Within HISS, Si dangling bond back-bonded to one Ge, one O and one Si near the interface of HfO$_{2}$/SiO$_{2}$ on Si$_{0.75}$Ge$_{0.25}$(001) pseudomorphically strained to Si (0.6 Å into the Si0.75Ge0.25 from interface 1, the upper (001) face of Si0.75Ge0.25 against SiO2, total charge 0, reaction: Si• + HCl → Si-Cl + H) (remark: one path at one site in one model; the molecule starts bonded to another atom; the released atom ends up bonded, not free; an end point may not be fully relaxed; not checked against measurements) is found to have an E$_{IS}$ relative to neutral DB + HCl(g) of -0.56 eV.
a Si dangling bond (backed by two Si and one O) near the interface of Al2O3 on Si(001) (0.6 Å into the Si from interface 1, the upper (001) face of Si against Al2O3, total charge 0, reaction: Si• + HCl → Si-Cl + H) was studied in LC-ωPBE (remark: one path at one site in one model; the released atom ends up bonded, not free; not checked against measurements), where its E$_{IS}$ relative to neutral DB + HCl(g) equals 1.46 eV and its reaction energy at infinite separation of reactants and products equals 0.90 eV.
Within r²SCAN+rVV10, a Si dangling bond (backed by two Si and one Ge, a model of the Pb1 centre) near the interface of SiO$_{2}$ on Si$_{0.75}$Ge$_{0.25}$(001) coherently strained to Si (1.0 Å into the Si0.75Ge0.25 from interface 1, total charge 0, reaction: Si• + HCl → Si-Cl + H) (remark: one path at one site in one model; not checked against measurements) is found to have an E$_{IS}$ relative to neutral DB + HCl(g) of -0.29 eV, an energy of the final state with respect to the neutral dangling bond plus free HCl of 1.02 eV and a reaction energy at infinite separation of reactants and products of 1.18 eV.
Within HSE06, a threefold-coordinated Si atom with one dangling bond and three N neighbours, near the interface between Si$_{3}$N$_{4}$ and the polar faces of Al$_{0.25}$Ga$_{0.75}$N (1.0 Å into the amorphous Si3N4 from interface 2, the N face, (000-1), of Al0.25Ga0.75N against Si3N4, total charge 0, reaction: among the atoms of Si• + HCl, a step that breaks N-Si and Si-H and forms N-H and Si-Cl) (remark: one path at one site in one model; the dangling bond's spin starts on another atom; not checked against measurements) is found to have an E$_{IS}$ relative to neutral DB + HCl(g) of 0.27 eV and a reaction energy at infinite separation of reactants and products of 0.82 eV.
a Si dangling bond (backed by two O and one Si) near the interface of SiO2 on Si(110) (1.4 Å into the amorphous SiO2 from interface 1, total charge 0, reaction: Si• + HCl → Si-Cl + H) was studied in RPBE (remark: one path at one site in one model; not checked against measurements), where its E$_{IS}$ relative to neutral DB + HCl(g) equals 1.27 eV, its transition-state energy relative to the isolated neutral dangling bond and gas-phase HCl equals 1.76 eV, its energy of the final state with respect to the neutral dangling bond plus free HCl equals 1.41 eV and its reaction energy at infinite separation of reactants and products equals 1.09 eV.
Within r2SCAN, a near-interface Si dangling bond with three C neighbours in SiO$_{2}$ on the polar 4H-SiC surfaces (0.8 Å into the 4H-SiC from interface 1, the Si face, (0001), of 4H-SiC against SiO2, total charge 0, reaction: Si• + HCl → Si-Cl + H) (remark: one path at one site in one model; the released atom ends up bonded, not free; the reactants have a lower arrangement; not checked against measurements) is found to have an E$_{IS}$ relative to neutral DB + HCl(g) of 0.59 eV.
Within r²SCAN+rVV10, the AsGaIn≡As• defect near the interface of Al$_{2}$O$_{3}$ on As-ended In$_{0.5}$Ga$_{0.5}$As(001) (1.4 Å into the In0.5Ga0.5As from interface 2, the lower As-terminated (001) face of In0.5Ga0.5As against Al2O3, total charge 0, reaction: among the atoms of As• + HCl, a step that breaks As-H and forms As-H) (remark: one path at one site in one model; not checked against measurements) is found to have an E$_{IS}$ relative to neutral DB + HCl(g) of -1.17 eV, an energy of the final state with respect to the neutral dangling bond plus free HCl of -1.29 eV and a reaction energy at infinite separation of reactants and products of 1.60 eV.
a N3≡Ga• dangling bond near the Al$_{2}$O$_{3}$/Al$_{0.25}$Ga$_{0.75}$N(0001) interface (0.9 Å into the Al0.25Ga0.75N from interface 1, the Ga face, (0001), of Al0.25Ga0.75N against Al2O3, total charge 0, reaction: Ga• + HCl → Ga-Cl + H) was studied in r2SCAN (remark: one path at one site in one model; the released atom ends up bonded, not free; not checked against measurements), where its E$_{IS}$ relative to neutral DB + HCl(g) equals 2.07 eV, its transition-state energy relative to the isolated neutral dangling bond and gas-phase HCl equals 2.12 eV, its energy of the final state with respect to the neutral dangling bond plus free HCl equals 1.50 eV and its reaction energy at infinite separation of reactants and products equals 1.51 eV.
Si DB with N_2O backbonding near the Si$_{4}$O$_{5}$N$_{2}$/Si(001) interface (1.9 Å into the amorphous Si4O5N2 from interface 1, total charge 0, reaction: Si• + HCl → Si-Cl + H) was studied in HSE06 (remark: one path at one site in one model; an end point may not be fully relaxed; not checked against measurements), where its E$_{IS}$ relative to neutral DB + HCl(g) equals -0.07 eV, its transition-state energy relative to the isolated neutral dangling bond and gas-phase HCl equals 0.83 eV, its energy of the final state with respect to the neutral dangling bond plus free HCl equals 0.30 eV and its reaction energy at infinite separation of reactants and products equals 0.20 eV.
a Ga dangling bond (backed by three N) near the interface of SiO2 on the polar faces of GaN (0.7 Å into the GaN from interface 1, the Ga face, (0001), of GaN against SiO2, total charge 0, reaction: among the atoms of Ga• + HCl, a step that breaks O-H and forms Ga-Cl) was studied in r2SCAN (remark: one path at one site in one model; not checked against measurements), where its E$_{IS}$ relative to neutral DB + HCl(g) equals -0.37 eV and its reaction energy at infinite separation of reactants and products equals 0.69 eV.